compound	symmetry	case	functional	remark	result
monoclinic MgBe<sub>2</sub>Te<sub>3</sub>	#9	F incorporated on the Te sublattice, site 4a at 0.36 0.4 0.1	r2SCAN+rVV10 with HSE06 band edges	-	(1+/1-) CTL above the VBM 1.85 eV; (1+/1-) CTL below the CBM 0.90 eV
tetragonal Sc<sub>2</sub>CoAl<sub>4</sub>Ge<sub>2</sub>(101) slab	#139	outermost layer Al, subsurface Ge	DFT (r2SCAN)	-	average surface stress (f<sub>xx</sub> + f<sub>yy</sub>)/2 (positive in tension) 1.5 N/m
SnO2	-	Ti migration by the interstitial mechanism, rutile, charge +3, unpaired electrons: 1	RPA+ on HSE06's orbitals	At the lowest form or the saddle a carrier is only weakly bound, and spreads over much of the supercell; this method missed its lab check	E<sub>m</sub> along [0 0 1] 1.06 eV
orthorhombic Sr<sub>3</sub>AlAs<sub>3</sub>	#64	As monovacancy, site 16g at 0.16 0.2 0.62, in the growth that favours it most	r2SCAN+rVV10 with HSE06 band edges	further charges may be stable	E<sub>form</sub> at the VBM (q = +3) -0.21 eV; E<sub>form</sub> at the VBM (q = +2) -0.18 eV; E<sub>form</sub> at the VBM (q = +1) 0.31 eV
trigonal Hf<sub>2</sub>N<sub>2</sub>S	#164	Hf self-interstitial	r2SCAN with HSE06 band edges	further charges may be stable	(4+/3+) CTL above the VBM 0.55 eV; (4+/3+) CTL below the CBM 1.22 eV; (3+/2+) CTL above the VBM 0.60 eV; (3+/2+) CTL below the CBM 1.17 eV; (2+/0) CTL above the VBM 1.29 eV; (2+/0) CTL below the CBM 0.47 eV
CeSe2Cl2	C2/m	-	r2SCAN+rVV10	-	mean atomic volume 28.2 A^3/atom
tetragonal LaZnSbO	#129	H in an interstitial position, in the growth that favours it most	r2SCAN with HSE06 band edges	-	E<sub>form</sub> at the VBM (q = +1) 1.70 eV; E<sub>form</sub> at the VBM (q = -1) 2.04 eV
BiCuO2	P21/m	Bi on Cu's site, in the growth that favours it most	r2SCAN+rVV10 with HSE06 band edges	further charges may be stable	formation energy ΔE<sub>f</sub> with the Fermi level at the center of the bandgap 1.36 eV
quartz (SiO<sub>2</sub>)	#154	H–F defect pair (H<sub>i</sub>–F<sub>i</sub>)	PBE0	F_i can rearrange into a lower defect	binding energy E<sub>b</sub> for (F<sub>i</sub>–H<sub>i</sub>)<sup>1+</sup> from F<sub>i</sub><sup>0</sup> + H<sub>i</sub><sup>1+</sup> (> 0 is attractive) 0.37 eV; binding energy E<sub>b</sub> for (F<sub>i</sub>–H<sub>i</sub>)<sup>0</sup> from F<sub>i</sub><sup>1-</sup> + H<sub>i</sub><sup>1+</sup> (> 0 is attractive) 2.32 eV; binding energy E<sub>b</sub> for (F<sub>i</sub>–H<sub>i</sub>)<sup>2-</sup> from F<sub>i</sub><sup>1-</sup> + H<sub>i</sub><sup>1-</sup> (> 0 is attractive) -0.49 eV
cubic In<sub>4</sub>GeS<sub>4</sub>(111) slab	#205	outermost layer a half layer of S, subsurface 3 S, from the bulk band edges	DFT (r2SCAN)	-	electron affinity χ 5.07 eV
tetragonal LaCuOS(100) slab	#129	outermost layer LaCuOS, subsurface LaCuOS, from the bulk band edges	DFT (r2SCAN)	-	electron affinity χ 1.85 eV
rhombohedral K<sub>4</sub>Er<sub>3</sub>ScO<sub>8</sub>	#166	O monovacancy, site 18h at 0.16 0.84 0.56, in the growth that favours it most	r2SCAN with HSE06 band edges	further charges may be stable	E<sub>form</sub> at the VBM (q = +2) -4.52 eV; E<sub>form</sub> at the VBM (q = +1) -1.82 eV; E<sub>form</sub> at the VBM (q = 0) 2.39 eV
triclinic Ca<sub>2</sub>TiSnSi<sub>2</sub>O<sub>10</sub>	#2	Sn monovacancy	r2SCAN with HSE06 band edges	-	(4+/3+) CTL above the VBM 0.61 eV; (4+/3+) CTL below the CBM 4.44 eV; (3+/2+) CTL above the VBM 1.25 eV; (3+/2+) CTL below the CBM 3.80 eV; (2+/1+) CTL above the VBM 1.40 eV; (2+/1+) CTL below the CBM 3.65 eV
SrGd2O4	Pnma	(001) surface, ending in O over O and Sr	DFT (r2SCAN)	-	γ<sub>surf</sub> 0.94 J/m²
monoclinic CrRh<sub>2</sub>Te<sub>4</sub>(20-1) slab	#12	outermost layer Te, subsurface Rh	DFT (r2SCAN)	-	WF 4.68 eV
orthorhombic Zn<sub>7</sub>P<sub>10</sub>	#43	S incorporated on the P sublattice, site 16b at 0.08 0.25 0.21, in the growth that favours it most	r2SCAN with HSE06 band edges	further charges may be stable	E<sub>form</sub> at the VBM (q = +1) -0.61 eV; E<sub>form</sub> at the VBM (q = 0) 1.49 eV
LuNi<sub>0.75</sub>Co<sub>0.25</sub>O<sub>3</sub>	#62	randomly mixed alloy	r2SCAN+U	-	site-averaged size of the atomic-sphere spin moment on cobalt 0.05 Bohr magnetons; site-averaged size of the atomic-sphere spin moment on nickel 1.13 Bohr magnetons; site-averaged size of the atomic-sphere spin moment on oxygen 0.05 Bohr magnetons
alpha-GaN	-	Li–Mn defect pair (Li<sub>i</sub>–Mn<sub>Ga</sub>)	hybrid DFT (HSE06)	shallow levels aren't counted	highest stable charge state 2 e; min. stable charge state 0 e
hexagonal Y<sub>6</sub>RhSb<sub>2</sub>(11-20) slab	#189	outermost layer Y, subsurface 2 Y and, on the other side, outermost layer 2 Y, subsurface RhSb<sub>2</sub>	r2SCAN+rVV10	-	mean surface energy γ 1.13 J/m²; mean surface stress (f<sub>xx</sub> + f<sub>yy</sub>)/2 (tension positive) 1.1 N/m
orthorhombic Ba<sub>2</sub>ZnF<sub>6</sub>(001) slab	#64	outermost layer a half layer of F, subsurface F	DFT (r2SCAN)	-	E<sub>CBM</sub> − E<sub>SS</sub> (lowest unoccupied surface state) 0.20 eV; average surface stress (f<sub>xx</sub> + f<sub>yy</sub>)/2 (positive in tension) 0.5 N/m
monoclinic Co(OH)<sub>2</sub>(001) slab	#12	outermost layer H, subsurface O, from the bulk band edges	r2SCAN+U+rVV10	-	ionization energy 3.32 eV
monoclinic Ag<sub>2</sub>CdGeTe<sub>2</sub>Se<sub>2</sub>	#5	Ag monovacancy	hybrid DFT (HSE06)	-	(0/1-) CTL above the VBM 0.05 eV; (0/1-) CTL below the CBM 0.74 eV
SrAl2S4	Cccm	(023) surface, ending in AlS over S, from the bulk band edges	DFT (r2SCAN)	-	ionization energy 6.55 eV
monoclinic GaAl<sub>2</sub>Sb<sub>3</sub>	#9	antisite Sb on the Al sublattice, site 4a at 0.0 0.42 1.0, in the growth that favours it most	r2SCAN+rVV10 with HSE06 band edges	-	E<sub>form</sub> at the VBM (q = +2) 0.45 eV; E<sub>form</sub> at the VBM (q = +1) 0.92 eV; E<sub>form</sub> at the VBM (q = 0) 1.75 eV; E<sub>form</sub> at the VBM (q = -1) 3.18 eV; E<sub>form</sub> at the VBM (q = -2) 4.64 eV; E<sub>form</sub> at the VBM (q = -3) 6.45 eV